DFT results

Calculations on a surface Mo atom (bonded to H, O and 10 Mo; 1.1 Å below the adsorbate-free surface's top heavy atom) beside the adsorbed product of the step H2O → OH* + H* (H2O dissociates at a bond to H) on Mo(110) slab with a p(2×1) array of O adatoms in threefold-coordinated hollows (½ monolayer) (coverage 0.89 per nm²) with r2SCAN on r2SCAN+rVV10 geometries (remark: the product may have lower forms) yield a Bader charge of Mo (ground state) of 0.52 e and a Bader charge of Mo (with the core hole, counting its charge) of 0.07 e.